{"compound": "hexagonal Ag2AlGaZr2", "space_group": "#187", "method": "LAK", "density of states within about 0.2 eV of the Fermi level [states/eV per atom]": 0.773}
{"compound": "orthorhombic PdPt2Si", "space_group": "#69", "system": "at the lattice parameters of Pt2PdAl", "method": "DFT-r2SCAN", "density of states within about 0.2 eV of the Fermi level [states/eV per atom]": 0.235}
{"compound": "trigonal C2Hf3N", "space_group": "#164", "system": "strained +3.6% in shear between [0001] and [1-100]", "method": "vdW-DF-C09", "density of states within about 0.2 eV of the Fermi level [states/eV per atom]": 0.159, "energy relative to the unstrained cell [meV/atom]": 10.49, "shear stress [GPa]": 7.758}
{"compound": "L12 TaIr3", "space_group": "Pm-3m", "system": "at 6 GPa", "method": "rMS-RPBEl", "density of states within about 0.2 eV of the Fermi level [states/eV per atom]": 0.332, "mean Fermi velocity [10⁵ m/s]": 6.459}
{"compound": "tetragonal CoSn2", "space_group": "#140", "system": "uniaxial strain ε = +3% along [110]", "method": "DFT (LDA)", "density of states within about 0.2 eV of the Fermi level [states/eV per atom]": 0.518, "energy relative to the unstrained cell [meV/atom]": 8.747, "uniaxial stress, positive in tension [GPa]": 5.279}
{"compound": "cubic PdPtY2", "space_group": "#225", "method": "HSEsol", "density of states within about 0.2 eV of the Fermi level [states/eV per atom]": 0.502, "mean Fermi velocity [10⁵ m/s]": 7.679}
{"compound": "TiNb3C4", "space_group": "Pm-3m", "method": "SCAN+rVV10", "density of states within about 0.2 eV of the Fermi level [states/eV per atom]": 0.314}
{"compound": "trigonal Ag2Au2BaCa", "space_group": "#164", "system": "at 8 GPa", "method": "DFT-HSE06", "density of states within about 0.2 eV of the Fermi level [states/eV per atom]": 0.276}